Computed values

With HSE06, we obtain for Ag2Ba2S2Se (space group C2/m) (biaxially strained by +3% in the (001) plane, cell otherwise fixed) a lowest Γ-point phonon frequency excluding acoustic modes (imaginary reported as negative) of 39.05 cm-1.
Calculations on Cd3MgS3Se (space group P3m1) (under biaxial strain of +1.2% in the (0001) plane) with PBEsol yield a lowest Γ-point phonon frequency excluding acoustic modes (imaginary reported as negative) of 32.21 cm-1.
Calculations on eta-Hf3N2 (space group R-3m) with rVV10 yield a lowest Γ-point phonon frequency excluding acoustic modes (imaginary reported as negative) of 90.97 cm-1.
With PET-OMat-S (machine-learned potential), we obtain for Al2Ga2AsSb3 (space group Cm) a lowest Γ-point phonon frequency excluding acoustic modes (imaginary reported as negative) of 46.72 cm-1.
With SevenNet-l3i5 (machine-learned potential), we obtain for InAuSb (space group P3m1) a lowest Γ-point phonon frequency excluding acoustic modes (imaginary reported as negative) of 75.99 cm-1.
Calculations on ordered Ga0.125Al0.875Sb (space group P3m1) with PET-OMAD-S (machine-learned potential) yield a lowest Γ-point phonon frequency excluding acoustic modes (imaginary reported as negative) of 24.20 cm-1, a directionally averaged lattice thermal conductivity κL at 300 K of 22.66 W/m·K, a lattice thermal conductivity perpendicular to the c axis at 300 K of 24.39 W/m·K, a κL,c(300 K) of 19.21 W/m·K and a mean phonon thermal conductivity κph at 300 K, excluding phonon-isotope scattering of 23.00 W/m·K.
With r²SCAN, we obtain for GaZn2LiO4 (space group I-42m) a lowest Γ-point phonon frequency excluding acoustic modes (imaginary reported as negative) of 154.4 cm-1.
Calculations on Heusler Co2MnSi (space group Fm-3m) (under biaxial strain of +1.5% in the (110) plane) with r²SCAN yield a lowest Γ-point phonon frequency excluding acoustic modes (imaginary reported as negative) of 259.0 cm-1.